amorphous HfO2 with 6.7 OH per nm², surface Hf atom (bonded to 7 O, and to F of the adsorbate; 3.7 Å below the adsorbate-free surface's top heavy atom) beside intact adsorbed ClF3, coverage 0.84 per nm² by r²SCAN ΔSCF on r²SCAN+rVV10 geometries (remark: its lab check passed, but had no case like this; one small patch, and a learned potential made the glass; its calibration, in a metal, may not carry over; at best metastable, as a reacted form is lower; less sure for a transition metal in a compound) -> Hf 4f7/2 core-level binding energy (CLBE, from the surface's pre-adsorption vacuum level, aligned to one measured peak) 21.10 eV
α-cristobalite SiO2(101) surface with 4.9 single silanol groups per nm², Hf atom (in C8H21HfN2O; bonded to O and 2 N, and to 2 O of the surface) of the adsorbed product of the step O-Hf(NEt2)3* + H2O → O-Hf(NEt2)2(OH)* + HNEt2 (earlier: Hf(NEt2)4 binds at O-H and loses NEt2 as HNEt2), coverage 0.61 per nm² by r²SCAN ΔSCF on r²SCAN+rVV10 geometries (remark: its lab check passed, but had no case like this; its calibration, in a metal, may not carry over; the product may have lower forms; less sure for a transition metal in a compound) -> Hf 4f7/2 core-level binding energy (CLBE, from the surface's pre-adsorption vacuum level, aligned to one measured peak) 21.09 eV